tantalum niobium carbide (Ta₃NbC₄) in P6̄m2, no. 187, (202̄3) surface plane by r²SCAN → specific surface energy 2.64 J/m^2
cesium magnesium fluoride (Cs₂MgF₄) in I4/mmm, no. 139 by HSE06 → calculated band gap Eg 8.45 eV
indium tin sulfide (In₂Sn₃S₇) in P2₁/m, no. 11 by r²SCAN → formation enthalpy -0.56 eV/atom
strontium calcium sulfide (SrCaS₂) in P4/mmm, no. 123 by r²SCAN → incompressibility 56 GPa
calcium tin nitride (Ca₇SnN₆) in Ibam, no. 72 by r²SCAN → magnetic moment 0.00 Bohr magnetons per atom
copper zirconium chloride (Cu₂ZrCl₆) in P1, no. 1 by HSE06 → calculated smallest valence-to-conduction band separation at the same k-point 2.98 eV
CdZn₄Te₄Se in Imm2, no. 44, substitutional Ti on the Zn site by r2SCAN+rVV10, against HSE06's band edges → donor depth below Ec 1.13 eV, depth ΔE of the deepest defect level from the closer of Ec and Ev 0.90 eV
rock-salt chromium nitride in Fm3̄m, no. 225 by HSE06 → calculated smallest valence-to-conduction band separation at the same k-point 1.88 eV